Simulation summary

PET-MAD-S 1.6 (machine-learned potential) gives Li replacing Ga (LiGa) in GaInSc6 (space group P4/mmm) (1 of 4 replaced) an energy of substitution of 2.36 eV.
DFT-HSE06 predicts that Ca replacing Mg (CaMg) (10-fold site) in Al4Mg8Ba (space group I4/mmm) (1 of 32 replaced) has a DOS near EF (about ±0.4 eV) of 0.348 states/eV per atom.
DFT-HSE06 gives the (100) surface of BaCu2P2 (space group P4/nmm) (4.2 Å film) a vacuum work function of 3.32 eV.
DFT-HSE06 predicts that the AgMgCl3 (10-10) surface (space group P-31m) (thickness t = 5.7 Å) has a calculated Eg (direct) of 4.849 eV.
DFT-PBEsol predicts that HfScMn4Al8 (space group P4/mmm) has an E_form of -0.29 eV/atom.
DFT-HSE06 gives the Sn4CaSe6 (100) surface (space group Cmm2) (thickness t = 8.7 Å) (remark: doubtful: it includes the strain energy of another functional's geometry) a surface formation energy of 0.20 J m⁻².
DD-RSH-CAM predicts that Nb2FeS6 (space group Cm) has a calculated band-gap energy of 1.75 eV.
rVV10 predicts that a 2D slab of BiSnSbTe4 (space group P2/m) (2 layers thick) has a calculated Eg (direct) of 0.430 eV.
DFT-PBEsol predicts that the CuAu2Sc3 (110) surface (space group P4/mmm) (thickness t = 4.7 Å) has a DOS near EF (about ±0.2 eV) of 0.890 states/eV per atom.
DFT-r2SCAN predicts that Sn replacing Ge (SnGe) (site 5 of 5) in Ge13Si (space group R3) (1 of 52 replaced) has an energy of substitution of 0.31 eV.
DFT-HSE06 gives Be3HgTeS3 (space group R3m) an E_form of -0.67 eV/atom.
DFT-PBEsol predicts that Nb4CuGaC2 (space group P-6m2) has an E_form of -0.44 eV/atom.
vdW-DF3-opt1 predicts that a slab cut parallel to the (110) plane of BiSnInMg (about 7 Å thick, orientation given in the ordered crystal's axes, with thallium in place of the outermost indium) (remark: doubtful) has a DOS near EF (about ±0.2 eV) of 0.517 states/eV per atom.
MGGAC gives the NiY2P (010) surface (space group Amm2) (thickness t = 11.6 Å) a DOS near EF (about ±0.2 eV) of 0.831 states/eV per atom.
vdW-DF2 predicts that a neutral Co vacancy (site 1 of 3) in MnCo5Al4 (space group P4/mmm) (40-atom cell) has a DOS near EF (about ±0.4 eV) of 0.573 states/eV per atom, a spin polarisation near the Fermi level of 36.31 %, a net spin magnetic moment per cell of 18.33 Bohr magnetons and a largest local magnetic moment (spin contribution) of 2.788 Bohr magnetons.
DFT-r2SCAN predicts that the Ru6ZrHf5 (010) surface (space group Cmmm) (thickness t = 13.6 Å) has a vacuum work function of 4.31 eV.
DFT-r2SCAN predicts that Zr3Hf3Sc2N8 (space group Fmmm) has a density of 8.990 g/cm^3, a mean NN distance of 2.254 Å, an a-axis length of 9.072 Å, a unit cell dimension b of 9.074 Å, a c-axis lattice parameter of 9.075 Å and a mean bond length at the Zr site for 6-fold coordination of 2.281 Å.
HISS predicts that Cl replacing O (Cl_O) (site 1 of 2) in paramontroseite VO2 (1 of 16 replaced) has a net spin magnetic moment per cell of 9 Bohr magnetons and a largest local magnetic moment (spin contribution) of 1.590 Bohr magnetons.
DFT-PBEsol predicts that HfSc3C2S2 (space group P3m1) has a DOS near EF (about ±0.2 eV) of 0.255 states/eV per atom, a GH of 108.6 GPa, a Young's modulus E in the Hill approximation of 261.5 GPa, a c11 of 288.8 GPa, a c12 of 74.64 GPa and a c13 of 76.95 GPa.
DFT-HSE06 predicts that the (110) surface of Ti3TaRu2 (space group P4/mmm) (6.5 Å film) (remark: doubtful: it includes the strain energy of another functional's geometry) has a surface formation energy of 2.66 J m⁻².
DFT-r2SCAN predicts that a neutral native Rh interstitial (Rh_i) in Zn2Rh2Ba (space group I4/mmm) (25-atom cell, chemical potentials of the pure elements) has a formation energy E_f of 0.89 eV.
HISS gives the (010) surface of Hf3Ti2TaN6 (space group C2/m) (14.0 Å film) (remark: doubtful: it includes the strain energy of another functional's geometry) a surface formation energy of 2.70 J m⁻².
DFT (LDA) predicts that ScRbCs2F6 (space group Fm-3m) has a calculated band-gap energy of 6.93 eV.
DFT-r2SCAN predicts that Y replacing Ti (YTi) in half-Heusler PtTiGe (1 of 8 replaced) has an a-axis length of 6.008 Å, a mean distance between the dopant and its 4 nearest neighbours of 2.721 Å and a lattice volume change on a per-atom basis of 2.980 %.